DFT results

MoSe2TaTe2 in P3m1, As dopant on a Te site (site 1 of 4), 1-in-12 replacement; HISS (remark: doubtful); net spin magnetic moment per cell: 6.517 μB; max. atomic spin moment m_s: 0.631 μB
BeH2 (beryllium dihydride) in I-42d, neutral H self-interstitial, simulation box of 48 atoms; r2SCAN; theoretical largest gap near E_F: 2.817 eV; theoretical HOMO-LUMO energy gap ΔE_HL: 0.000 eV
NbTaVW in F-43m; r²SCAN+SOC; average volume per atom: 16.3 Å³ per atom
CuLa3N3 in P4/mmm, neutral La vacancy (6-fold site), simulation box of 28 atoms; HSE06; D(E) averaged from about 0.4 eV below to about 0.4 eV above E_F: 0.129 states/eV per atom